Ga4As3P in P-43m by DFT (r2SCAN) → volume 22.1 Å3/atom
orthorhombic AlSbTeZn in Pmn2₁ by HSE06+D3 → formation enthalpy -0.34 eV atom⁻¹
hexagonal C₂Nb₄Zn in P6₃/mmc, (0001) slab by DFT (r2SCAN) → specific surface energy 1.80 J/m^2
orthorhombic Ba₃Pt₄Sb₄ in Immm by r2SCAN+rVV10 → volume 25.3 Å3/atom
trigonal Li₁₇O₃₆RhTa₁₈ in P3̄m1 by DFT (r2SCAN) (remark: the magnetic order is undecided) → magnetic moment per atom 0.03 μB/atom
rhombohedral Ca₃MnNiO₆ in R3̄c by DFT (r2SCAN) → compression modulus 136 GPa
Fe3Co4Al in P4/mmm by DFT (r2SCAN) → modulus of elasticity in shear 122 GPa, Young's modulus of elasticity 304 GPa
chalcopyrite AgGaSe₂ by HSE06 with spin-orbit coupling → difference between the direct and fundamental band gaps (HSE06+SOC) 0.00 eV, SOC-induced band gap narrowing (HSE06) 0.06 eV
monoclinic AgInSe₃Zn in Cm, (112) slab by r2SCAN+rVV10 → specific surface energy 0.49 J/m^2
HfMn3 in P3m1 by DFT (r2SCAN) → elongation of the equilibrium morphology 1.07, particle flatness (Wulff model) 1, area fraction of the dominant facet family in the Wulff shape 37 %, area-weighted mean surface energy from the Wulff construction 2.011 J/m^2, E_form (5 nm NP) 0.133 eV atom⁻¹, particle sphericity from the Wulff construction 0.97
triclinic BiIn₁₅Se₁₆Te₈ in P1, non-spin-polarized by HSEsol → formation enthalpy -0.52 eV atom⁻¹
PaMoO5 in C2/c by hybrid DFT (HSE06) → calculated bandgap 1.32 eV